{"formula": "InGaZnO₄ with an amorphous structure", "case": "In atom (bonded to 4 O and 1 H; to 5 O without the defect; 1.82 Å from the defect) at an O vacancy holding two H (charge 0; as two H on metals; the missing O was bonded to 2 In, 1 Ga and 1 Zn; nearest metals In at 2.1 Å, Zn at 2.2 Å, Ga at 2.3 Å, In at 2.6 Å and Zn at 3.0 Å)", "xc": "r2SCAN", "remark": "such values missed their lab check, which had only other elements; a learned potential made the glass", "¹¹⁵In quadrupolar coupling constant C_Q [MHz]": -170, "quadrupolar asymmetry": 0.67}